[PBEsol] Ba2SiO4 (space group P21/m, no. 11): calculated band gap = 4.6 eV
[WC] PbFCl-type SrFBr: calculated band gap = 4.9 eV